First-principles data

La2InGe (Amm2, orthorhombic), (110) surface plane, thickness t = 9.4 Å | SOGGA | E_vac − EF 3.2 eV
SrVSi2O7 (Cmcm, orthorhombic), S dopant on an O site (S_{O}) (site 4 of 4), substituted fraction x = 1/28 | WC (remark: doubtful: it includes the strain energy of another functional's geometry) | substitution energy 3.9 eV
Ba2AuSe (Cmcm, orthorhombic), (001) surface plane, thickness t = 11.8 Å | DFT-PBEsol | E_vac − EF 2.3 eV
TaV2W3 (P4/mmm, tetragonal), (101) surface plane, thickness t = 11.8 Å | DFT-r2SCAN | surface energy γ 3.3 J/m²
Rb4CdP2 (R-3m, rhombohedral), Ba dopant on a Rb site (Ba_{Rb}) (9-fold site), substituted fraction x = 1/16 | DFT-HSE06 | calculated width of the largest electronic gap close to EF 0.947 eV | calculated E_gap (HOMO-LUMO) 0.000 eV
Pt2SSe2Te (P21), sheet, 2 layers | r²SCAN+rVV10 | avg. NN distance rNN 2.379 Å | thickness d from the bottommost to the topmost atom 6.233 Å | mean interlayer spacing ⟨d⟩ 4.356 Å
ScTiPd3Au4 (Cm, monoclinic) | DFT-r2SCAN | density of states within about 0.4 eV of the Fermi energy 0.479 states/eV per atom | enthalpy of mixing ΔH_mix from the C2/m end members Sc2Pd3Au4 and Ti2Pd3Au4 2.793 meV atom⁻¹
B4P2AsSb (P-4m2, tetragonal), Te dopant on an As site (Te_{As}), substituted fraction x = 1/8 | DFT-HSE06 (remark: doubtful: it includes the strain energy of another functional's geometry) | substitution energy 2.8 eV
TiMo2RuN4 (P-3m1) | PET-MAD-S 1.6 (machine-learned potential) (remark: without LO-TO splitting) | highest Γ-point phonon frequency 552 cm⁻¹
ScVO3 (R-3, rhombohedral) | DFT-PBEsol | volume 11 Å3/atom
ZrNbO4 (C2/m, monoclinic), (001) surface plane, thickness t = 6.4 Å | HISS (remark: doubtful: it includes the strain energy of another functional's geometry) | surface energy γ 1.2 J/m²
RbScTe2 (P6_3/mmc, hexagonal) | DFT-HSE06 | electron band mass 0.58 m_e
Pd6Cu5Ge (Cmmm, orthorhombic), (010) surface plane, thickness t = 6.3 Å | BEEF-vdW (remark: doubtful) | density of states within about 0.2 eV of the Fermi energy 0.403 states/eV per atom
RhIn3 (Pnma) | DFT-PBEsol | lattice parameter along the a axis 7.372 Å | length of lattice vector b 8.314 Å | c lattice constant 5.302 Å | density 9.142 g/cm3 | avg. NN distance rNN 2.727 Å | average bond length from In to its 12 closest atoms 3.120 Å
Y2HfPt3Si4 (P-4m2, tetragonal) | TM | density of states within about 0.4 eV of the Fermi energy 0.342 states/eV per atom
Pt7Sn (Fm-3m, cubic), In dopant on a Sn site (In_{Sn}), substituted fraction x = 1/4 | rev-vdW-DF2 | density of states within about 0.4 eV of the Fermi energy 1.010 states/eV per atom